First-principles data

LAK on r2SCAN geometries predicts that a Ga atom (bonded to 5 O; 3.09 Å from the defect) at an O vacancy holding one H (charge -1; as H on metal; the missing O was bonded to 2 In and 1 Zn; nearest metals In at 1.6 Å, In at 1.8 Å, Zn at 2.2 Å, Zn at 2.6 Å and In at 3.4 Å) in low-density a-InGaZnO4 (ρ = 5.24 g/cm³) (remark: such values missed their lab check; a learned potential made the glass; metals trap two of the electrons, and in HSE06 such forms are almost never as stable as charge +1) has a quadrupole coupling C_Q of ⁷¹Ga of 12.5 MHz.
DFT-HSE06 predicts that an O vacancy with added H near the interface of amorphous Al2O3 on amorphous InGaZn4O7 (2.2 Å into the amorphous InGaZn4O7 from interface 1) (remark: one site in one model; the passivant doesn't stay bonded at the defect; its depth differs with its charge) has a net spin moment (charge state +3) of 0.00 μB, a length of the H atom's shortest bond, to O (charge state +3) of 0.963 Å and an intrinsic atomic orbital (IAO) charge of the H atom (charge state +3) of 0.40 e.
r2SCAN+rVV10 predicts that the etch step *TaCl3 + *Cl → TaCl4(g) (the Ta is an adatom, and takes Cl from the terrace) on Ta(110) + 3.3 Cl nm⁻² (terrace) (simulation cell with a 1.23 nm² cross-section parallel to the surface) (remark: not checked against measurements) has a reaction energy (to the adsorbed product in its lowest form found) of 0.45 eV.
RPBE on r2SCAN geometries gives the Cu vacancy at the top of the slip by 1/6[11-2] on (111) in Cu (Fm-3m) (remark: not checked against measurements) a segregation energy (on the site nearest the fault plane, negative if bound) of -0.052 eV.